DFT results

VW₄CN₄ (P3m1, no. 156), F on the N site (F_{N}) (site 4 of 4), substituted fraction x = 1/16
functional: DFT (PBEsol)
substitution energy E_sub: 1.77 eV

YPtNi (P-62m), (10-10) surface, 5.9 Å film
functional: HSE06 hybrid DFT
computed bandgap energy: 0.00 eV

La₂Pt₃Zn₂ (P2₁/m, no. 11)
functional: r²SCAN+D3(BJ)-ATM
near-Fermi-level density of states (DOS, window half-width ≈ 0.4 eV): 0.491 states/eV per atom

CaNiAsN (P4/nmm, no. 129), (100) surface plane, 7.3-Å-thick slab
functional: DFT (PBEsol)
WF: 3.21 eV

chalcopyrite CuBSe₂, Bi on the Se site (Bi_{Se}), 12.5% Bi doping
functional: r2SCAN meta-GGA
cell parameter a: 5.371 Å
c-axis lattice parameter: 9.828 Å
⟨dNN⟩ (dopant site, 2-fold coordination): 2.334 Å
relative change in volume per atom: 4.803 %

NiPdTl₁₂ (I4/mmm, no. 139)
functional: PBEsol+DMFT
highest long-lived on-site d-electron moment in the paramagnetic (PM) phase: 0.109 μB
largest unscreened (instantaneous) d-shell local moment: 0.978 μB
quasiparticle mass renormalization: 1.094

Mg2Zn3S3O2 (P1)
functional: HSE06 hybrid DFT
modulus of rigidity (Hill average): 34.19 GPa
VRH Young's modulus: 90.89 GPa
ΔH_mix relative to Mg₂Zn₃O₅ (C2) and Mg₂Zn₃S₅ (C2): 33.90 meV per atom
ν (Hill average): 0.329
polycrystalline longitudinal sound velocity: 6.009 km s⁻¹
shear sound speed (polycrystalline): 3.031 km s⁻¹

Nb₃TaVN₅ (Cm, no. 8)
functional: MACE-MPA-0 (machine-learned potential)
bulk modulus B: 361 GPa

Ti₃Nb₂Al₂ (R-3m, no. 166), neutral Nb antisite on the Ti site (Nb_{Ti}) (next to 6 Al, 2 Nb and 6 Ti), relative to the pure elements, supercell of 28 atoms
functional: OFR2
remark: doubtful: it includes the strain energy of another functional's geometry
E_f: 0.19 eV

NbV₃O₈ (Pm, no. 6), neutral O monovacancy (v_{O}) (site 8 of 8), 24 atoms per supercell
functional: HSE06 hybrid DFT
near-Fermi-level density of states (DOS, window half-width ≈ 0.4 eV): 0.029 states/eV per atom
spin polarisation in the vicinity of the Fermi level: 98.94 %
total spin magnetic moment of the cell: 8 μB
maximum local spin moment: 1.470 μB

Ag₂CrGaF₈ (Cmmm, no. 65), neutral F monovacancy (V_{F}) (next to 1 Ga), 24 atoms per supercell
functional: r²SCAN+rVV10
computed largest gap near EF: 0.878 eV
computed gap between the highest occupied and lowest unoccupied levels: 0.061 eV

Ba₂Sn₃O₈ (C2/m, no. 12)
functional: optPBE-vdW
remark: doubtful: it includes the strain energy of another functional's geometry
formation energy per atom: -2.25 eV/atom

Ca₂TiPt₃Si₄ (P-4m2, no. 115), neutral Si interstitial (Siᵢ), 30 atoms per supercell
functional: r2SCAN meta-GGA
near-Fermi-level density of states (DOS, window half-width ≈ 0.4 eV): 0.435 states/eV per atom

TaAu (P4/mmm, no. 123)
functional: DFT (PBEsol)
near-Fermi-level density of states (DOS, window half-width ≈ 0.2 eV): 0.689 states/eV per atom
average band velocity magnitude at EF: 6.165 10⁵ m/s

MgWO₄ (C2/c, no. 15)
functional: OFR2
remark: doubtful
harmonic mean of the directional hole effective masses: 1.450 m_0

half-Heusler TiRhSb (F-43m), (110) surface, 6.4 Å film
functional: r2SCAN meta-GGA
WF: 4.22 eV

Sc₄CP₂ (Pbam, no. 55), (010) surface plane, 15.5-Å-thick slab
functional: HSE06 hybrid DFT
WF: 2.70 eV

Nb₄AlC₃ (P6₃/mmc, no. 194), Li on the Nb site (Li_{Nb}) (3-fold site), 12.5% Li doping
functional: r2SCAN meta-GGA
cell parameter a: 3.141 Å
c-axis lattice parameter: 24.55 Å
relative change in volume per atom: 1.133 %

Ca₂WO₅ (C2, no. 5), (001) surface plane, 21.5-Å-thick slab
functional: BLYP
remark: doubtful: it includes the strain energy of another functional's geometry
surface energy γ: 0.60 J m-2

InGa₆P₂As₅ (Imm2, no. 44), neutral Ga monovacancy (V_{Ga}) (site 5 of 6), 28 atoms per supercell
functional: r2SCAN meta-GGA
average outward relaxation of the first-neighbor shell around the defect: -0.069 Å
max. displacement of host atoms: 0.119 Å

NaFe₂BiO₆ (R3, no. 146), neutral Bi monovacancy (V_{Bi}), 40 atoms per supercell
functional: HSE06 hybrid DFT
computed gap between the highest occupied and lowest unoccupied levels: 0.000 eV
total spin magnetic moment of the cell: 29 μB
maximum local spin moment: 3.569 μB

Ca6Pt5Au (Immm), neutral O interstitial, 24-atom cell, from the pure elements
functional: HSE06 hybrid DFT
remark: doubtful: it includes the strain energy of another functional's geometry
E_f: -2.59 eV

InBiO2, (10-10) film, about 9 Å thick (on the ordered crystal's own axes), with As for the outermost Bi
functional: HSE06 hybrid DFT
computed bandgap energy: 0.00 eV

CuNi₃V₄O₁₄ (P1, no. 1)
functional: r2SCAN meta-GGA
density: 3.848 g/cm3
average nearest-neighbor distance: 1.738 Å
cell parameter a: 5.496 Å
lattice parameter b: 5.547 Å
c-axis lattice parameter: 10.13 Å
average distance d_avg from Cu to the 4 nearest atoms: 1.941 Å